Formula, Symmetry, System, Method, Remark, Result, observed
La₂Zr₂O₅Te₂, "I4/mmm, no. 139", "V_O× defect (2-fold site), 33-site supercell", r2SCAN meta-GGA, -, calculated max. energy gap near EF 1.102 eV; calculated gap between the highest occupied and lowest unoccupied levels 1.102 eV, -
RaAg2SnS4, I222, "neutral Sn vacancy, 32-atom cell", r2SCAN+rVV10, "doubtful: the moment doesn't fit the electron count, so bands are partly filled on this k-mesh", calculated max. energy gap near EF 0.752 eV; calculated gap between the highest occupied and lowest unoccupied levels 0.000 eV, -
Ca₃V₂O₈ (tricalcium divanadate), "C2/m, no. 12", "Hf_V defect, substituted fraction x = 1/8", HSE06 hybrid DFT, -, calculated max. energy gap near EF 3.005 eV; calculated gap between the highest occupied and lowest unoccupied levels 2.123 eV; total spin moment per cell 1 Bohr magnetons; maximum local spin moment 0.785 Bohr magnetons, "undoped Ca3V2O8 (R3c): optical gap = 3.5 eV (fundamental absorption boundary, optical absorption)"
KAuSe₂, "P4/mbm, no. 127", "V_Se× defect, 32-site supercell", HSE06 hybrid DFT, -, calculated max. energy gap near EF 0.633 eV; calculated gap between the highest occupied and lowest unoccupied levels 0.633 eV, -